Computed values

Q: What does DFT-PBEsol give for Hg₇Se₅Te₂ (No. 160) (+1.5% (0001) biaxial strain, out-of-plane dimension fixed)?
A: The E_strain is 4.442 meV/atom and the half-trace of the in-plane stress tensor (compression negative) is 1.525 GPa.

Task: estimate the EAM (force field) result for the Fe-Co compound FeCo₈ (No. 139) (ε_[100] = -1%, uniaxial).
Answer: E_strain 0.320 meV/atom and applied uniaxial stress (σ > 0 for tension) -1.646 GPa

Q: What does CHGNet 0.3.0 (machine-learned potential) give for the beryllium phosphide BeP₂ (No. 14) (biaxially strained by +0.5% in the (010) plane)?
A: The E_strain is 0.406 meV/atom and the half-trace of the in-plane stress tensor (compression negative) is 0.523 GPa.

Task: estimate the MACE-MPA-0 (machine-learned potential) result for ordered Al₀.₈In₀.₂P₀.₄Sb₀.₆ (No. 44) (ε_[001] = +1.5%, uniaxial).
Answer: E_strain 0.926 meV/atom and applied uniaxial stress (σ > 0 for tension) 0.748 GPa